DFT results

With r2SCAN ΔSCF on r2SCAN+rVV10 geometries, we obtain for a Si atom (in C3H9Si; bonded to 3 C, and to O of the surface) of the adsorbed product of the step O-H* + SiMe3(NMe2) → O-SiMe3* + HNMe2 on TiN(111) slab capped by a complete O plane in place of the next N plane, with one O–H bond per three capping O atoms (adsorption density 1.08 nm⁻²) (remark: not checked against measurements; an idealized termination; the product may have lower forms) an initial-state part of the Si 2p3/2 shift (relative to Si bonded to N and 3 C in gaseous SiMe3(NMe2), after adding the adsorbate-free surface's work function) of 0.33 eV.
With r2SCAN ΔSCF on r2SCAN+rVV10 geometries, we obtain for a surface Si atom (bonded to Cl and 3 Si; 1.9 Å below the adsorbate-free surface's top heavy atom) beside reacted Zr(NMe2)4 (split into C6H18ClN3Zr (with Cl from the slab, with no bond to the surface) and C2H6N (on Si)) on Cl/Si(100)-(2×1) (1 ML, one Cl per dimer atom) (adsorption density 0.85 nm⁻²) (remark: its lab check passed, but had no case like this; other products may be lower) an initial-state Si 2p3/2 chemical shift referenced to the substrate signal of 0.74 eV.
With r2SCAN ΔSCF on r2SCAN+rVV10 geometries, we obtain for a Si atom (bonded to 3 C and Cl) of intact adsorbed SiMe3Cl on bare NiSi(010), in the setting Pnma, whose b is the shortest axis (coverage 0.89 per nm²) (remark: not checked against measurements; the thin slab distorts; the surface is metastable, as it has a lower form; at best metastable, as a reacted form is lower) an initial-state part of the Si 2p3/2 shift (relative to Si bonded to 3 C and Cl in gaseous SiMe3Cl, after adding the adsorbate-free surface's work function) of 1.07 eV.
Calculations on a Si atom (bonded to 3 C and Cl) of intact adsorbed SiMe3Cl on adsorbate-free W (110) facet (adsorption density 0.88 nm⁻²) with r2SCAN ΔSCF on r2SCAN+rVV10 geometries (remark: not checked against measurements; at best metastable, as a reacted form is lower) yield an initial-state part of the Si 2p3/2 shift (relative to Si bonded to 3 C and Cl in gaseous SiMe3Cl, after adding the adsorbate-free surface's work function) of 1.45 eV.